First-principles data

vanadium dioxide (VO$_{2}$), (100) surface slab, thickness ≈ 9 Å
functional: optB86b-vdW
computed band-gap energy: 0.0 eV

TaNbC$_{2}$ (space group C2/m)
functional: DFT-r2SCAN
density of states within about 0.4 eV of the Fermi energy: 0.332 states/eV per atom

AgIr$_{3}$ (space group Pm$\bar{3}$m)
functional: PET-OMat-S (machine-learned potential)
enthalpy of mixing ΔH$_{mix}$ with respect to pure Fm$\bar{3}$m iridium and Fm$\bar{3}$m silver: 463.1 meV atom⁻¹

delta′-LiAl$_{3}$ (space group Pm$\bar{3}$m), (111) slab, thickness t = 7.0 Å
functional: PET-MAD-S 1.6 (machine-learned potential)
E$_{surf}$: 0.8 J m-2